Calculated properties

- MnCd7As16 (C2), far pair: r2SCAN+rVV10 net spin moment of the cell 10 μB, largest spin moment on one atom 4.519 μB
- GeO (Pmn21), sheet, 4 layers: HISS ionization energy 5.64 eV